Simulation summary

r²SCAN+D3(BJ) predicts that an antimony-on-tin substitution (site 3 of 3) in TiSn<sub>3</sub>S<sub>6</sub>Se<sub>2</sub> [No. 156] (1 of 12 replaced) has a lattice constant a of 3.654 Å, a lattice constant c of 23.89 Å, a mean distance from the doped site to its 6 nearest neighbours of 2.659 Å and a change in volume per atom of 0.185 %.
DFT (r2SCAN) gives Y<sub>2</sub>NiGe<sub>6</sub> [No. 6] a lattice constant a of 3.968 Å, a lattice constant b of 4.054 Å and a lattice constant c of 10.88 Å.
DFT (r2SCAN) predicts that Ta substituting for Ti in Ti2Co3Al [Cmmm] (1 in 8) has a lattice constant a of 4.160 Å, a lattice constant b of 12.48 Å, a lattice constant c of 2.968 Å, a mean distance from the doped site to its 8 nearest neighbours of 2.555 Å and a change in volume per atom of 1.161 %.
DFT (r2SCAN) gives P substituting for As in In4AsSb3 [P-1] (1 in 4) a lattice constant a of 4.183 Å, a lattice constant b of 7.310 Å, a lattice constant c of 7.417 Å, a mean distance from the doped site to its 6 nearest neighbours of 2.785 Å and a change in volume per atom of -0.461 %.
DFT (r2SCAN) gives Ga<sub>4</sub>Al<sub>2</sub>AsSb<sub>5</sub> [No. 1] a lattice constant a of 4.295 Å, a lattice constant b of 8.598 Å and a lattice constant c of 9.589 Å.
DFT (r2SCAN) predicts that a gold-on-palladium substitution (next to 4 Ag, 2 La and 6 Pd) in LaPd<sub>5</sub>Ag<sub>2</sub> [No. 12] (1 of 20 replaced) has a lattice constant a of 5.963 Å, a lattice constant b of 5.961 Å, a lattice constant c of 8.382 Å, a mean distance from the doped site to its 12 nearest neighbours of 2.932 Å and a change in volume per atom of 0.518 %.
In experiments on EuPdGe3 (I4mm), a = 4.446, c = 10.153 Å (BaNiSi3 type). DFT-PBEsol predicts that EuPdGe3 [I4mm] has a lattice constant a of 4.428 Å, a lattice constant c of 9.972 Å, a density of 8.091 g/cm³, a mean distance to the nearest neighbour of 2.610 Å and a shortest distance between two atoms of 2.423 Å.
DFT (r2SCAN) gives GeHfO3 [R3m] a lattice constant a of 5.780 Å and a lattice constant c of 7.294 Å.